First-principles data

[rev-vdW-DF2//r2SCAN+rVV10] bare Cu(111), reaction [C3H2N2]H* + HfCl4 → [C3H2N2]HfCl3* + HCl at a full inhibitor layer of imidazole (bound by imidazole → C3H3N2* + ½ H2; 6.1 per nm²), 1.48 nm² cell (remark: not checked against measurements): ΔETS (vs. separated reactants) = 1.88 eV, activation energy Ea referenced to the adsorbed state = 2.28 eV, net reaction energy with reactants and products at infinite separation = 1.77 eV
[optB88-vdW//r2SCAN+rVV10] clean TiN(100) surface, reaction MoCl5 → MoCl4* + Cl* at a full inhibitor layer of benzaldehyde (bound by benzaldehyde → benzaldehyde*; 2.2 per nm²), less one molecule per cell,, 1.78 nm² cell (remark: not checked against measurements; an unconfirmed saddle; its electronic state is in doubt; other bonds change too; the inhibitors move aside, over an unknown barrier): ΔETS (vs. separated reactants) = -4.59 eV, activation energy Ea referenced to the adsorbed state = 0.66 eV, TS energy on the inhibited surface relative to that on the uninhibited surface, each at its best site = 0.48 eV